First-principles data

interstitial F at the interface between SiO2 and Si(110), modelled as graded, at a coverage of 0.8 × 10¹⁴ atoms cm⁻² | DFT-r2SCAN (remark: another sort of site lies lower; a nearly equal site gives another shift; an idealized interface; this method failed its lab check) | solute segregation energy ΔE_seg referenced to a bulk-like site in Si: -1.79 eV | upward shift of the SiO2 band edges relative to silicon caused by the dopant: 0.12 eV
monoclinic TaAs2 (20-1)/orthorhombic antiperovskite Sr3SiO (100) interface | r2SCAN+rVV10 | shortest film–substrate distance: 2.48 angstrom | interface dipole Δ: 2.95 eV
interface of Ba0.5Pb0.5Hf0.25Ti0.75O3 with PbTiO3 grown on PbTiO3(001) | a dielectric-dependent hybrid + SOC | barrier height for holes going from Ba0.5Pb0.5Hf0.25Ti0.75O3 to PbTiO3: -0.200 eV | calculated energy gap of Ba0.5Pb0.5Hf0.25Ti0.75O3: 2.649 eV | calculated energy gap of PbTiO3: 2.467 eV
bcc Mo (111)/hexagonal WSe2 (0001) interface | r2SCAN+rVV10 (remark: this method failed a lab check: work of separation) | W_sep: 1.07 J/m2